Simulation summary

Q: What does RPBE//rev-vdW-DF2 give for the conversion of surface-bound CH3OH to surface-bound CH2OH and one H adatom on Ir(111) with acac preadsorbed at an areal density of 3.1 nm⁻² (1.61 nm² cell, acac: acetylacetonate) (remark: the layer has a lower arrangement that the search missed; the search may have missed a lower arrangement of the layer; it binds differently on the clean surface; the clean surface's cell may differ in width)?
A: The TS energy shift, covered minus clean surface, gas-referenced is 1.47 eV.

Q: What does HISS give for a N_i center in AlN (spin magnetic moments of 1 and 2 μB in charge states +2 and +1, respectively) (remark: this method missed its lab check)?
A: The transition level ε(+2/+1) measured from the VBM is 0.80 eV and the transition level ε(+2/+1) measured down from the CBM is 5.82 eV.

Task: estimate the r²SCAN molecular dynamics result for one impact of a neutral 5 eV Cl atom on initially adsorbate-free p(2×2) asymmetric-dimer Si(100) slab with F added at an areal density of 13.5 nm⁻² (θi = 0°, aimed at a spot 0.1 Å from the highest-lying Si atom, trajectory line 1.30 Å from F lying 0.8 Å above the top and 1.50 Å from F lying 0.6 Å above the top, T = 0 K, depth counted down from the host's highest atom, negative above it) (remark: one trajectory, not a mean).
Answer: depth coordinate of the projectile at time 1.3 fs -3.81 Å, depth coordinate of the projectile at time 13.2 fs -3.18 Å, depth coordinate of the projectile at time 25.1 fs -2.56 Å, depth coordinate of the projectile at time 42.4 fs -1.90 Å, depth coordinate of the projectile at time 44.7 fs -1.86 Å and depth coordinate of the projectile at time 74.3 fs -2.10 Å

Task: estimate the harmonic transition-state theory on RPBE//rev-vdW-DF2 result for the reaction Si3H8* → SiH3SiH2* + SiH3* on Ru/Si-terminated CsCl-type RuSi(110) precovered with 3.1 PF3 per nm² (0.97 nm² surface supercell) (remark: the saddle has no imaginary mode on a rigid slab; the barrier may be too low, as DFT didn't follow the whole path).
Answer: log10(reaction probability per collision from the gas) at 300 °C, site blocking by the layer ignored -13.7

Q: What does PBEsol give for a random distribution of Ag on the Ni sublattice of NiSi (Pnma, No. 62) (c = 12.0/100 per lattice site, or 24% relative to Ni sites only)?
A: The root-mean-square displacement of atoms from their ideal lattice positions is 0.15 Å and the ε₁,max over all cells, relative to the perfect crystal at equal volume, ±2 points is 1.0 %.

Q: What does HSE06 on r²SCAN geometries give for an H atom (of a hydroxyl; nearest O at 0.974 and 2.13 Å; its O has Zn at 2.07 Å (which has 4 O), In at 2.22 Å (6 O), In at 2.35 Å (6 O)) at interstitial H (charge +1; as a hydroxyl; nearest metals Zn at 2.4 Å, In at 2.5 Å, Zn at 2.5 Å, In at 2.6 Å and Zn at 3.0 Å) in amorphous In-Zn oxide (In:Zn = 1:3) (remark: such values missed their lab check, which had only other elements; a learned potential made the glass)?
A: The electric quadrupole coupling constant C_Q of the ²H nucleus is 0.280 MHz and the quadrupolar asymmetry parameter ηQ is 0.02.

Task: estimate the ωB97M-V/SMD//B3LYP-D4 with 12 explicit outer waters result for the solution-phase equilibrium [Fe(C2H4NO2)(H2O)4]⁺ ⇄ [Fe(C2H4NO2)(OH)(H2O)3] + H⁺ (solvent: water) (ligand, in any protonation state: glycinate) (remark: this method missed its lab check; the method's mean absolute error on like measurements is 1.6 log units).
Answer: −log Ka at 25 °C 5.4 and ΔG°_rxn(25 °C) 30.7 kJ/mol

Task: estimate the binary-encounter-Bethe (BEB) theory on G0W0 levels//ωB97X-D3(BJ) result for gaseous TaO(NH2) (name: amidooxotantalum) (remark: not checked against measurements; spin-contaminated).
Answer: total electron-impact ionization cross section Q_ion(8 eV) 0.256 Å², total electron-impact ionization cross section Q_ion(10 eV) 0.975 Å², total electron-impact ionization cross section Q_ion(12 eV) 1.66 Å², total electron-impact ionization cross section Q_ion(15 eV) 3.10 Å², total electron-impact ionization cross section Q_ion(20 eV) 5.24 Å² and total electron-impact ionization cross section Q_ion(30 eV) 7.83 Å²